Calculated properties

* AuCu2 in P-3m1, (11-20) surface, 5.6 Å film: EAM (force field) surface energy γ 1.61 J/m²
* monoclinic In2S2Se(100) in C2, film thickness 19.8 Å: r²SCAN+D3(BJ) (remark: doubtful: it includes the strain energy of another functional's geometry) surface energy γ 0.52 J/m²
* trigonal YScAlN3(11-20) in P3m1, film thickness 6.4 Å: PET-OMat-S (machine-learned potential) surface energy γ 1.71 J/m²
* hexagonal SrPtAs(11-20) in P63/mmc, film thickness 8.6 Å: revPBE (remark: doubtful: it includes the strain energy of another functional's geometry) surface energy γ 0.83 J/m²
* rutile CrO2(001), film thickness 5.8 Å: MACE-MPA-0 (machine-learned potential) surface energy γ 1.25 J/m²
* monoclinic Ta6Mo(001) in C2/m, film thickness 14.5 Å: RPBE (remark: doubtful: it includes the strain energy of another functional's geometry) surface energy γ 2.77 J/m²
* monoclinic HfTiO4(001) in P2/c, film thickness 10.2 Å: GGA-PBE surface energy γ 1.06 J/m²
* ZrN in P63/mmc, (10-10) surface, 8.2 Å film: GGA-PBE (remark: doubtful: it includes the strain energy of another functional's geometry) surface energy γ 2.20 J/m²
* orthorhombic In5N2P3(100) in Imm2, film thickness 3.9 Å: GGA-PBE (remark: doubtful: it includes the strain energy of another functional's geometry) surface energy γ 0.52 J/m²
* trigonal TlAlPAs(11-20) in P3m1, film thickness 6.2 Å: WC (remark: doubtful: it includes the strain energy of another functional's geometry) surface energy γ 0.49 J/m²
* rhombohedral V2CSi(11-20) in R-3m, film thickness 7.2 Å: r²SCAN surface energy γ 2.40 J/m²
* orthorhombic CoNiAs2(001) in Pnnm, film thickness 7.2 Å: GGA-PBE surface energy γ 1.01 J/m²
* rhombohedral GeBi2Se2Te2(10-11) in R-3m, film thickness 7.1 Å: GGA-PBEsol surface energy γ 0.35 J/m²
* orthorhombic TaNb2C3(001) in Immm, film thickness 19.0 Å: GGA-PBE surface energy γ 3.03 J/m²
* tetragonal CeFeCoGe2(100) in I-4m2, film thickness 6.0 Å: MACE-MPA-0 (machine-learned potential) surface energy γ 1.54 J/m²
* TiWO5 in Pmn21, (100) surface, 5.7 Å film: MACE-MPA-0 (machine-learned potential) surface energy γ 0.59 J/m²
* orthorhombic AgCuNiSn(100) in Pmn21, film thickness 8.9 Å: MACE-MPA-0 (machine-learned potential) surface energy γ 0.81 J/m²
* rhombohedral MgZn3O4(11-20) in R-3m, film thickness 4.6 Å: GGA-PBE surface energy γ 1.66 J/m²
* orthorhombic MgCd3O4(010) in Amm2, film thickness 8.6 Å: GGA-PBEsol surface energy γ 0.82 J/m²
* wurtzite CdTe(10-10) in P63mc, film thickness 15.8 Å: WC (remark: doubtful: it includes the strain energy of another functional's geometry) surface energy γ 0.31 J/m²
* orthorhombic Rh2Sn(010) in Pnma, film thickness 4.2 Å: revPBE (remark: doubtful: it includes the strain energy of another functional's geometry) surface energy γ 1.19 J/m²
* monoclinic SnGeSeTe(010) in Cm, film thickness 6.3 Å: GGA-PBE (remark: doubtful: it includes the strain energy of another functional's geometry) surface energy γ 0.28 J/m²
* hcp Ag(0001), film thickness 7.2 Å: WC (remark: doubtful: it includes the strain energy of another functional's geometry) surface energy γ 1.00 J/m² [experiment: Ag (Fm-3m): mean surface energy 1.12 J/m² (polycrystal)]
* tetragonal GeSiO4(100) in P-421m, film thickness 8.7 Å: GGA-PBE surface energy γ 0.84 J/m²
* MoP in P-6m2, (11-20) surface, 8.1 Å film: r²SCAN+SOC surface energy γ 2.61 J/m²
* TiSi in Cmmm, (010) surface, 6.1 Å film: LDA surface energy γ 1.43 J/m²
* B27-TiB(001), film thickness 4.5 Å: LDA surface energy γ 3.47 J/m²
* rhombohedral Ge2STe(11-20) in R3m, film thickness 4.0 Å: PET-OMat-S (machine-learned potential) surface energy γ 0.13 J/m²
* monoclinic Al4GeO8(001) in C2/m, film thickness 22.9 Å: MACE-MPA-0 (machine-learned potential) surface energy γ 1.27 J/m²
* rhombohedral AgCrTe2(11-20) in R3m, film thickness 8.2 Å: r²SCAN (remark: doubtful: it includes the strain energy of another functional's geometry) surface energy γ 0.41 J/m²
* zinc-blende GaN in F-43m, (110) surface, 9.7 Å film: LDA (remark: doubtful: it includes the strain energy of another functional's geometry) surface energy γ 2.12 J/m²
* WMo in P21/m, (001) surface, 20.7 Å film: AM05 (remark: doubtful: it includes the strain energy of another functional's geometry) surface energy γ 3.48 J/m²